Ruddlesden-Popper Sr4Ti3O10 supercell (2 f.u.) in which Ba replaces 1 of the Sr atoms, stress-free, space group Amm2
functional: r2SCAN+rVV10
remark: not checked against measurements
average Sr–ligand bond length: 2.701 Å
shortest Sr bond length: 2.465 Å
Sr effective coordination number: 10.0
largest strontium shift from the ideal position: 0.04 Å
average Ba–ligand bond length: 2.791 Å
shortest Ba bond length: 2.764 Å

Ruddlesden-Popper Sr4Ti3O10 supercell (2 f.u.) in which Ba replaces 4 of the Sr atoms, lowest arrangement found, stress-free, space group Fmm2
functional: r2SCAN+rVV10
remark: not checked against measurements
average Sr–ligand bond length: 2.654 Å
shortest Sr bond length: 2.467 Å
Sr effective coordination number: 8.4
largest strontium shift from the ideal position: 0.05 Å
average Ba–ligand bond length: 2.816 Å
shortest Ba bond length: 2.766 Å